DFT results

gas-phase ion-pair formation e⁻ + ZrF4(OMe2) → ZrF4⁻ + Me2O⁺ + e⁻
functional: ωB97M-V//ωB97X-D3(BJ)
remark: not checked against measurements
thermodynamic threshold energy at 0 K: 10.06 eV

gas-phase dissociative electron attachment e⁻ + SiH3(NHtBu) → SiH2(NHtBu) + H⁻
functional: CCSD(T)//ωB97X-D3(BJ)
remark: not checked against measurements
thermodynamic threshold energy at 0 K: 3.11 eV

RuCl2⁻ formation from gaseous RuCl2(CO) by electron-induced dipolar dissociation with loss of CO⁺
functional: B2GP-PLYP-D3(BJ)//ωB97X-D3(BJ)
remark: not checked against measurements
thermodynamic threshold energy at 0 K: 12.73 eV

Ir(SiH3)⁻ formation from gaseous Ir(SiH3)(CO) by electron-induced dipolar dissociation with loss of CO⁺
functional: PBE0-D3(BJ)//ωB97X-D3(BJ)
remark: not checked against measurements
thermodynamic threshold energy at 0 K: 14.79 eV

S⁻ formation via the gas-phase ion-pair process AgS + e → S⁻ + Ag⁺ + e
functional: ωB97M-V//ωB97X-D3(BJ)
remark: not checked against measurements
thermodynamic threshold energy at 0 K: 7.55 eV

the gas-phase ion-pair formation e⁻ + MnCl(CO)5 → MnCl(CO)4⁻ + CO⁺ + e⁻
functional: PBE0-D3(BJ)//ωB97X-D3(BJ)
remark: not checked against measurements
thermodynamic threshold energy at 0 K: 12.77 eV

gas-phase ion-pair formation e⁻ + GaMe(NCO) → Ga(NCO)⁻ + CH3⁺ + e⁻
functional: r2SCAN-D4//ωB97X-D3(BJ)
remark: not checked against measurements
thermodynamic threshold energy at 0 K: 10.66 eV

dipolar dissociation (DD) channel e⁻ + CdBr2 → Br⁻ + [CdBr]⁺ + e⁻ (gas phase)
functional: B2GP-PLYP-D3(BJ)//ωB97X-D3(BJ)
remark: not checked against measurements
thermodynamic threshold energy at 0 K: 8.58 eV

gas-phase ion-pair formation e⁻ + SnH2(NMe2) → SnH(NMe2)⁺ + H⁻ + e⁻
functional: B2GP-PLYP-D3(BJ)//ωB97X-D3(BJ)
remark: not checked against measurements
thermodynamic threshold energy at 0 K: 8.61 eV

Ge2H4(g) + e⁻ → GeH2⁻(g) + GeH2(g), parent molecule: digermene
functional: CCSD(T)//ωB97X-D3(BJ)
remark: not checked against measurements
thermodynamic threshold energy at 0 K: 0.84 eV

the gas-phase dissociative ionization e⁻ + RuMeCl2 → RuCl2 + CH3⁺ + 2 e⁻
functional: B2GP-PLYP-D3(BJ)//ωB97X-D3(BJ)
remark: not checked against measurements
thermodynamic threshold energy at 0 K: 11.67 eV

the gas-phase dissociative electron attachment e⁻ + Nb(SiH3)Cl4 → NbCl4⁻ + SiH3
functional: B2GP-PLYP-D3(BJ)//ωB97X-D3(BJ)
remark: not checked against measurements
thermodynamic threshold energy at 0 K: -0.94 eV

dissociative electron ionisation of an isolated MoCl5(NCO) molecule into MoCl5⁺, neutral NCO and 2 outgoing electrons
functional: PBE0-D3(BJ)//ωB97X-D3(BJ)
remark: not checked against measurements
thermodynamic threshold energy at 0 K: 10.84 eV

the gas-phase ion-pair formation e⁻ + ZnH(NiPr2) → ZnH⁻ + NiPr2⁺ (rearranged) + e⁻
functional: PBE0-D3(BJ)//ωB97X-D3(BJ)
remark: not checked against measurements
thermodynamic threshold energy at 0 K: 7.33 eV

the gas-phase ion-pair formation e⁻ + AsH(NMe2) → As(NMe2)⁺ + H⁻ + e⁻
functional: ωB97M-V//ωB97X-D3(BJ)
remark: not checked against measurements
thermodynamic threshold energy at 0 K: 8.98 eV

appearance of Se⁺ from gas-phase SeH under electron impact (co-products: H + 2 e⁻)
functional: CCSD(T)//ωB97X-D3(BJ)
remark: not checked against measurements
thermodynamic threshold energy at 0 K: 12.76 eV